DFT results

Within PBEsol, PtRh4Ti5(101) surface (P4/mmm) (5.7 Å slab) is found to have a γ_surf of 2.43 J m-2. Within PBEsol, Al4CuNi2(10-11) surface (R-3m) (10.4 Å slab) is found to have a γ_surf of 1.97 J m-2. Within PBEsol, GaMgSc(001) surface (Pnma) (12.5 Å slab) is found to have a γ_surf of 1.35 J m-2. Within MACE-MPA-0 (machine-learned potential), Al2Ir(001) surface (Cmcm) (12.4 Å slab) is found to have a γ_surf of 1.42 J m-2. Within HSE06, InSr3Zn(001) surface (Cmcm) (11.3 Å slab) (remark: doubtful: it includes the strain energy of another functional's geometry) is found to have a γ_surf of 0.48 J m-2. The (11-20) surface of In3GaPAs3 (P3m1) (10.5 Å film) was studied in HSE06, where its γ_surf equals 0.48 J m-2. Within HSE06, the (100) surface of WMo2O6 (P42/mnm) (4.9 Å film) (remark: doubtful: it includes the strain energy of another functional's geometry) is found to have a γ_surf of 1.51 J m-2. The (10-10) surface of CoIn6Bi2 (P-62m) (20.7 Å film) was studied in LDA (remark: doubtful: it includes the strain energy of another functional's geometry), where its γ_surf equals 0.40 J m-2. Al3PdTa2(10-10) surface (P6_3/mmc) (8.9 Å slab) was studied in r²SCAN, where its γ_surf equals 2.27 J m-2. Co7IrNi2(100) surface (C2/m) (6.2 Å slab) was studied in PBEsol+SOC, where its γ_surf equals 2.86 J m-2. La2O5Te2Zr2(101) surface (I4/mmm) (12.2 Å slab) was studied in PBEsol, where its γ_surf equals 0.75 J m-2. AgInZr2(110) surface (P4/mmm) (8.8 Å slab) was studied in r2SCAN+rVV10, where its γ_surf equals 1.70 J m-2. In3NiPd(10-10) surface (P-3m1) (11.5 Å slab) was studied in r2SCAN+rVV10, where its γ_surf equals 1.51 J m-2. GdInPt2(10-10) surface (P6_3/mmc) (11.8 Å slab) was studied in PBEsol, where its γ_surf equals 1.67 J m-2. Within r²SCAN, Ca2GeRhSn(010) surface (C2/m) (8.8 Å slab) is found to have a γ_surf of 1.06 J m-2. Rh3W(10-11) surface (P6_3/mmc) (9.6 Å slab) was studied in r2SCAN+SOC (remark: doubtful: it includes the strain energy of another functional's geometry), where its γ_surf equals 3.06 J m-2. Within OFR2, AsO5Ta(100) surface (P4/n) (10.0 Å slab) (remark: doubtful: it includes the strain energy of another functional's geometry) is found to have a γ_surf of 1.27 J m-2. Ba6N2P(010) surface (C2/m) (8.2 Å slab) was studied in TM (remark: doubtful: it includes the strain energy of another functional's geometry), where its γ_surf equals 0.33 J m-2. Ge4IrRh(110) surface (I4_1/amd) (8.3 Å slab) was studied in LDA (remark: doubtful: it includes the strain energy of another functional's geometry), where its γ_surf equals 1.37 J m-2. O2RbSc(110) surface (I-42d) (6.3 Å slab) was studied in r²SCAN, where its γ_surf equals 1.06 J m-2. CNb2Sb(11-20) surface (R-3m) (9.8 Å slab) was studied in BLYP (remark: doubtful: it includes the strain energy of another functional's geometry), where its γ_surf equals 1.32 J m-2. AlTa2W(110) surface (P4/mmm) (4.7 Å slab) was studied in r2SCAN+SOC, where its γ_surf equals 2.32 J m-2. The (001) surface of CaPd4Ge2 (P42/mnm) (5.8 Å film) was studied in HSE06 (remark: doubtful: it includes the strain energy of another functional's geometry), where its γ_surf equals 1.25 J m-2. Within PET-OMat-S (machine-learned potential), the (100) surface of CoNi3Cu2 (Pmn21) (7.4 Å film) is found to have a γ_surf of 2.17 J m-2.